Simulation summary

We ran HSE06 on r2SCAN geometries on F-43m BAs with [O_As] = 1.1×10²¹ cm⁻³ (3.12% of As sites) (periodic array of neutral dopants, at the undoped r2SCAN lattice, site symmetry mm2, no spin-orbit coupling) (remark: not checked against measurements; another form is close in energy, and other methods may prefer it) and found that its calculated gap between occupied and unoccupied bands of the doped supercell at the sampled k-points is 0.515 eV. We ran r²SCAN on Zn2SnO4 (P4122) with 12.5% of the Zn sites occupied by Hf (3.1×10²¹ cm⁻³) (periodic array of neutral dopants, site beside 6 O, at the undoped r2SCAN lattice, site symmetry 1, no spin-orbit coupling) (remark: not checked against measurements; another form is close in energy, and other methods may prefer it) and found that its calculated gap between occupied and unoccupied bands of the doped supercell at the sampled k-points is 0.517 eV.